Simulation summary

| Formula | Space group | Case | Functional | Remark | Result |
|---|---|---|---|---|---|
| indium phosphide (InP) | F-43m, cubic | under (110)[1-10] shear, all other stress components relaxed | r2SCAN | - | true shear stress (at 21% shear strain) 3.95 GPa; true shear stress (at 24.5% shear strain) 4.40 GPa; true shear stress (at 28% shear strain) 4.81 GPa; true shear stress (at 31.5% shear strain) 5.18 GPa; true shear stress (at 35% shear strain) 5.51 GPa; true shear stress (at 38.5% shear strain) 5.71 GPa |
| amorphous SiO2 surface bearing 4.1 OH groups per nm² | - | tetrakis(tert-butoxo)hafnium adsorbed on a full inhibitor layer of (dimethylamino)trimethylsilane (bound by SiMe3(NMe2) + H* → SiC3H9* + C2H7N; 2.8 per nm²), less one molecule per cell,, supercell area of 1.45 nm² | transition-state theory on r²SCAN+rVV10 | not checked against measurements; one patch of a glass that a learned potential made; the slab has a lower form; with estimated vibrations | Arrhenius activation energy of molecular desorption (250 °C) 0.84 eV; log10 of the prefactor of molecular desorption in s⁻¹ (250 °C) 20.8; log10 of the rate constant of molecular desorption in s⁻¹ (150 °C) 10.8; log10 of the rate constant of molecular desorption in s⁻¹ (250 °C) 12.7 |
| trivalent Si center back-bonded to two N atoms and one O atom near the Si(001)/Si4O5N2 interface | - | 4.1 Å into the amorphous Si4O5N2 from interface 1, total charge 0, reaction: Si-H → bare Si + H on a nearby anion | RPBE | one path at one site in one model; an end point may not be fully relaxed; the path dips below its start; not checked against measurements | reaction energy (final less initial state) 0.27 eV |
| the gas-phase ion-pair formation e⁻ + HCN → CH⁻ + N⁺ + e⁻ | - | parent molecule: hydrogen cyanide | ωB97M-V//ωB97X-D3(BJ) | not checked against measurements | thermochemical threshold energy at 0 K 22.94 eV |
| oxygen atom at a regular site near the amorphous HfO2/amorphous In3GaZn2O8 interface | - | 1.7 Å into the amorphous In3GaZn2O8 from interface 1, total charge +1, reaction: O-H → H on another O, sought towards the channel's middle | r2SCAN | one path at one site in one model; not checked against measurements | forward barrier 0.79 eV |
| elementary step Al(C2H5)2F* → Al(C2H5)2* + F* at the Al/Rh-terminated (110) surface of RhAl | - | - | RPBE//rev-vdW-DF2 | the top lies below the separated reactants or products | activation barrier from the adsorbed reactant 0.55 eV; energy of the transition state relative to the gas-phase reactant -0.10 eV |
| amorphous oxide with a metal composition of In:Ga:Zn = 4:2:3 | - | Ga atom (neighbours O at 1.84, 1.85 and 1.85 Å; nearest metal Zn at 3.01 Å; 1.9 Å from the defect) with the most spin in its sphere at an O vacancy (charge +1; the missing O was bonded to 1 In, 1 Ga and 2 Zn; nearest metals Ga at 1.9 Å, Zn at 2.2 Å, Zn at 2.2 Å, In at 2.9 Å and Ga at 3.2 Å) | HSE06 on r²SCAN geometries | a learned potential made the glass; this form is never the stable one in HSE06 | net s spin on the atom (in its PAW sphere) 0.069 electrons; net p spin on the atom (in its PAW sphere) 0.094 electrons; net d spin on the atom (in its PAW sphere) 0.010 electrons |
| Si-doped polar orthorhombic HfO2 (Pca2₁) with Si on 6.25% of cation sites | - | coherent with the (111) plane of the polar phase at -2% biaxial strain, in its own most stable orientation, one SQS supercell (Hf30Si2O64) | LDA | not checked against measurements | energy relative to the polar Pca21 film -0.6 meV per formula unit |
| Si(100)-(2×1):H, one H per surface dimer atom | - | reaction Si-H* + Sn(NMe2)4 → Si-Sn(NMe2)3* + HNMe2 (ligand exchange on a hydrogen-ended surface), surface supercell of 1.18 nm² | transition-state theory on rev-vdW-DF2//r²SCAN+rVV10 | not checked against measurements | log10 of the rate constant of crossing the barrier in s⁻¹ (from the adsorbed state, 100 °C) 7.2; log10 of the rate constant of crossing the barrier in s⁻¹ (from the adsorbed state, 200 °C) 8.4; log10 of the rate constant of crossing the barrier in s⁻¹ (from the adsorbed state, 300 °C) 9.2; log10 of the rate constant of crossing the barrier in s⁻¹ (from the adsorbed state, 400 °C) 9.8 |
| bare Ru(0001) | - | inhibitor layer of thiophene (bound by thiophene → C4H4S*), 1.57 nm² cell | r²SCAN+rVV10 | this method missed its lab check on layers' densities and losses | reaction energy per added molecule (from 0 to 0.6 per nm²) -4.26 eV; reaction energy per added molecule (from 0.6 to 1.3 per nm²) -4.05 eV; reaction energy per added molecule (from 1.3 to 1.9 per nm²) -3.98 eV |
| the reaction SiFI* → SiI* + F* on Si-terminated C54-TiSi2(111) | - | - | RPBE//rev-vdW-DF2 | not checked against measurements | reaction energy (each species adsorbed separately) 0.17 eV |
| gallium nitride (GaN) | P63mc, hexagonal | hexagonal wurtzite, hydrostatic pressure held at 8 GPa, shear in the (0001)[1-100] system, other stresses kept at their hydrostatic values, stress and strain zeroed after pressurization | HSE06 on r²SCAN geometries | on a coarse k-mesh that may miss the band edges | band gap (at r2SCAN's highest stress) 2.30 eV |
| transition state of the gas-phase oxidative addition Rh(C2H4)Cp + H2O → RhH(C2H4)Cp(OH) | - | reaction path with 2S+1 = 1 | ωB97X-D3(BJ) | - | magnitude of the imaginary frequency 1074 cm-1; total Hirshfeld charge on the first reactant's atoms 0.19 e |
| aqueous cleavage of the Si-O bond of Si(CH3)3-OSi(OH)3 (a cluster model of a silylated oxide or low-k film) by HF | - | microsolvated by 3 extra waters, 1 mol/L etchant, associative route | B3LYP-D4/C-PCM | this method missed its lab check | Gibbs energy rise at 25 °C (between the two points that set ωB97M-V's barrier) 123.5 kJ/mol |
| iridium (Ir) | Fm-3m, cubic | (3 -1 1)-oriented surface, stepped surface with (100) terraces, unreconstructed | r²SCAN+rVV10 on rescaled PBEsol geometries | not checked against measurements | work function 5.39 eV |
| COOH adsorbed on Si-terminated TaSi2(10-12) | - | - | r²SCAN+rVV10//rev-vdW-DF2 | the same calculation in rev-vdW-DF2 missed its lab check | formation energy (against H2O(g), CH4(g) and H2(g)) 1.27 eV |
| β-silicon nitride | - | oxygen–vacancy complex (ON–VN), charge -1, spin 1/2, on the N site with 3 Si at a mean 1.73 Å and the N site with 3 Si at a mean 1.74 Å, about Cs symmetry, nucleus: N with 3 Si at 1.72 to 1.90 Å, 1.9 Å from the atom with the most spin, mean of 2 alike | HSE06 | - | net p spin on the atom (in its PAW sphere) 0.018 electrons |
| gaseous PI3⁻ | - | doublet, anion of: phosphorus triiodide | ωB97X-D3(BJ) | - | Hirshfeld charge on the P atom -0.04 e; least positive Hirshfeld charge on one I atom -0.39 e; most positive Hirshfeld charge on one I atom -0.17 e; Hirshfeld spin population on the P atom 0.59; lowest Hirshfeld spin population on one I atom 0.07; highest Hirshfeld spin population on one I atom 0.17 |
| aqueous equilibrium [TaO(OH)4(H2O)]⁻ + C6H6O2 ⇌ [TaO(C6H4O2)(OH)2(H2O)]⁻ + 2 H2O | - | ligand, in any protonation state: catecholate | ωB97M-V/C-PCM//B3LYP-D4 with no outer waters | not checked against measurements, and ωB97M-V/SMD's mean absolute error on binding constants is 8.1 log units | log10 of the equilibrium constant at 25 °C 9.4 |
| B31 nickel monosilicide | - | - | rev-vdW-DF2 | not checked against measurements | harmonic free energy of formation at 200 °C -0.491 eV/atom; harmonic free energy of formation at 300 °C -0.491 eV/atom; harmonic free energy of formation at 400 °C -0.491 eV/atom |
| (100) slab in vacuum with 8 cation layers cleaved from bulk rock-salt MgO (space group Fm-3m) | - | cell: 2×2, cell area: 35 Å², NH3 uptake: 1 per face per cell | r²SCAN+rVV10 | not checked against measurements; sensitive to the arrangement of H | magnitude of the difference between its faces' vacuum levels 0.00 eV; change in ionisation energy from the bare film (from the bulk band edge, mean of both faces) -1.50 eV |
| amorphous oxide with a metal composition of In:Ga:Zn = 3:1:2 | - | O atom (bonded to 2 Ga and 2 Zn; 3.07 Å from the defect) at interstitial H (charge -1; as H on metal; nearest metals Zn at 1.7 Å, Zn at 1.7 Å, In at 3.0 Å, In at 3.2 Å and Ga at 3.3 Å) | r2SCAN | such values missed their lab check; a learned potential made the glass; the structure isn't a minimum in HSE06; usually not the lowest form at this charge; includes a lasting rearrangement of the glass; the sign means little, as η is near 1 | quadrupole coupling C_Q of ¹⁷O -2.13 MHz; field-gradient asymmetry η 0.96 |
| a-InZnO (In:Zn = 5:1) | - | In atom (neighbours O at 1.97, 2.00, 2.03 and 2.22 Å; nearest metal In at 3.00 Å; 2.42 Å from the defect) at an O vacancy (charge +2; the missing O was bonded to 1 In and 2 Zn; nearest metals In at 2.4 Å, Zn at 2.4 Å, Zn at 2.7 Å, In at 3.6 Å and In at 3.7 Å) | LAK on r²SCAN geometries | such values missed their lab check, which had only other elements; a learned potential made the glass | quadrupole coupling C_Q of ¹¹⁵In 488 MHz; field-gradient asymmetry η 0.72 |
| a-InZnO (In:Zn = 1:2) | - | In atom (bonded to 4 O; 3.23 Å from the defect) at interstitial H (charge +1; as a hydroxyl; nearest metals Zn at 2.4 Å, Zn at 2.6 Å, Zn at 2.6 Å, In at 2.7 Å and In at 2.8 Å) | HSE06 on r²SCAN geometries | such values missed their lab check, which had only other elements; a learned potential made the glass | quadrupole coupling C_Q of ¹¹⁵In 199 MHz |